{"formula": "Li2PtO3", "sg": "C2/m", "case": "holes", "xc": "HSE06 + SOC", "Seebeck coefficient at 600 K and a carrier concentration of 1e+18 cm⁻³ [μV/K]": 837, "Seebeck coefficient at 600 K and a carrier concentration of 1e+19 cm⁻³ [μV/K]": 638, "Seebeck coefficient at 600 K and a carrier concentration of 1e+20 cm⁻³ [μV/K]": 440, "Seebeck coefficient at 600 K and a carrier concentration of 1e+21 cm⁻³ [μV/K]": 240}
{"formula": "hexagonal Al1 Te1", "sg": "P63/mmc", "xc": "r2SCAN + SOC", "remark": "The undoped crystal's own electrons and holes change the coefficient by 10 μV/K or more up to 10¹⁸ per cm³ at 900 K, and the second set's often at heavier doping and lower temperature too. Those values hang on the gap, and on giving electrons and holes the same relaxation time. r2SCAN usually makes a gap too narrow. HSE06 gives these bands a gap of 1.38 eV", "relaxation-time-normalized electrical conductivity of the undoped crystal parallel to the a axis at 600 K [×10¹⁸ per Ω m s]": 0.00020, "relaxation-time-normalized electrical conductivity of the undoped crystal parallel to the a axis at 900 K [×10¹⁸ per Ω m s]": 0.012, "intrinsic σ/τ along c at 600 K [×10¹⁸ per Ω m s]": 0.00040, "intrinsic σ/τ along c at 900 K [×10¹⁸ per Ω m s]": 0.021}
{"formula": "Cu2ZrTeSeS", "sg": "C2/m", "case": "at 300 K", "xc": "r2SCAN", "phonon frequency below which 50% of the heat is carried [cm⁻¹]": 31, "phonon frequency below which 90% of the heat is carried [cm⁻¹]": 73}
{"formula": "monoclinic Ag1 In1 S1 Se1", "sg": "Cc", "case": "electrons", "xc": "r2SCAN + SOC", "remark": "The undoped crystal's own electrons and holes change the coefficient by 10 μV/K or more up to 10¹⁸ per cm³ at 900 K, and the second set's often at heavier doping and lower temperature too. Those values hang on the gap, and on giving electrons and holes the same relaxation time. r2SCAN usually makes a gap too narrow. HSE06 gives these bands a gap of 1.22 eV", "Seebeck coefficient at 900 K and a carrier concentration of 1e+18 cm⁻³ [μV/K]": -320, "Seebeck coefficient at 900 K and a carrier concentration of 1e+19 cm⁻³ [μV/K]": -186, "Seebeck coefficient at 900 K and a carrier concentration of 1e+20 cm⁻³ [μV/K]": -70}
{"formula": "monoclinic Cu1 In1 O8 W2", "sg": "C2/c", "case": "at T = 600 K", "xc": "r2SCAN", "median group velocity of heat-carrying phonons along the direction of highest thermal conductivity [km s⁻¹]": 1.9, "median phonon lifetime (heat-carrying modes, κ_max direction) [ps]": 3.0}
{"formula": "hexagonal As4 Ca3 P2 Sr3", "sg": "P-62m", "case": "holes", "xc": "r2SCAN + SOC", "remark": "The undoped crystal's own electrons and holes change the coefficient by 10 μV/K or more up to 10¹⁹ per cm³ at 600 K and up to 10²⁰ at 900 K, and the second set's often at heavier doping and lower temperature too. Those values, of which some even have their sign reversed, hang on the gap, and on giving electrons and holes the same relaxation time. r2SCAN usually makes a gap too narrow. HSE06 gives these bands a gap of 0.65 eV", "Seebeck coefficient at 600 K and a carrier concentration of 1e+18 cm⁻³ [μV/K]": -55, "Seebeck coefficient at 600 K and a carrier concentration of 1e+19 cm⁻³ [μV/K]": 303, "Seebeck coefficient at 600 K and a carrier concentration of 1e+20 cm⁻³ [μV/K]": 169, "Seebeck coefficient at 600 K and a carrier concentration of 1e+21 cm⁻³ [μV/K]": 59}
{"formula": "monoclinic Ge1 Se1 Te1", "sg": "C2/m", "case": "at T = 300 K", "xc": "r2SCAN+rVV10", "lattice contribution to the thermal conductivity [W/(m·K)]": 2.3, "isotopically pure lattice thermal conductivity [W/(m·K)]": 2.3, "κ_lat (grain size 100 nm) [W/(m·K)]": 2.0, "lattice thermal diffusivity [mm²/s]": 1.7, "volumetric specific heat at constant volume [MJ/(m³ K)]": 1.37, "heat-capacity-weighted anharmonic linewidth-to-frequency ratio in percent": 2.7}
{"formula": "rhombohedral Cd1 In1 P1 S1", "sg": "R3m", "xc": "HSE06 + SOC", "thermoelectric power of the undoped crystal at 900 K with density-of-states scattering [μV/K]": -861}
{"formula": "monoclinic O4 S1 Sr1", "sg": "P21/c", "xc": "r2SCAN", "cv at 298 K [kJ/(kg K)]": 0.544}
{"formula": "orthorhombic ordered Cd0.25Zn0.75O", "sg": "Pmn21", "case": "at T = 300 K", "xc": "r2SCAN", "phonon frequency below which 50% of the heat is carried [cm⁻¹]": 55, "phonon frequency below which 90% of the heat is carried [cm⁻¹]": 158}
{"formula": "monoclinic Co1 Cu2 O5 Si1", "sg": "C2/m", "xc": "r2SCAN+U", "cell volume per atom [Å³ per atom]": 11.4}
{"formula": "trigonal Mo2 S2 Te4 W1", "sg": "P3m1", "xc": "r2SCAN+rVV10", "remark": "has imaginary modes; may be too low, without LO-TO splitting", "maximum phonon wavenumber [cm⁻¹]": 406}